Crystal	Space group	Case	Functional	Remark	Mean outward NN displacement Δr around the defect [angstrom]	Greatest distance moved by any host atom [angstrom]
BiSb₂Te₃	P-3m1	neutral Te vacancy (next to 3 Bi and 3 Sb), 48-atom cell	r²SCAN+D3(BJ)	-	-0.146	0.621
BaAuIn₂Si	I4mm	neutral Ba vacancy, 25-atom cell	DFT (r2SCAN)	-	-0.037	0.107
VMnAl₂	P4/mmm	neutral Al-on-vanadium antisite, 32-atom cell	DFT (r2SCAN)	doubtful	0.018	0.058
Ge₄S₂SeTe	R3m	neutral S-on-Se antisite, 32-atom cell	DFT (r2SCAN)	-	-0.039	0.066
InGaP₂	R3m	neutral P vacancy (site 7 of 8), 48-atom cell	DFT (r2SCAN)	-	-0.111	0.699
Sc₄Au₃In	R-3m	neutral Au vacancy (14-fold site), 32-atom cell	DFT (r2SCAN)	-	-0.043	0.216
CoZnSnO4	Imma	neutral Zn-on-Co antisite, 28-atom cell	DFT (PBEsol)	-	0.019	0.025
NbMnPt₁₄	P4/mmm	neutral Pt vacancy (site 5 of 5), 32-atom cell	DFT (r2SCAN)	-	-0.060	0.085
Pt₅AuZn₂	Pbam	neutral Zn-on-Pt antisite (site 3 of 3), 32-atom cell	DFT (r2SCAN)	-	-0.015	0.092
CaLaSe₂	P4/mmm	neutral La vacancy, 32-atom cell	DFT (r2SCAN)	-	0.002	0.077
Ti₄N	Pm-3m	neutral N vacancy, 35-atom cell	DFT (r2SCAN)	-	0.014	0.064
Au₃In	Pm-3m	neutral Au vacancy, 32-atom cell	DFT (r2SCAN)	-	-0.071	0.125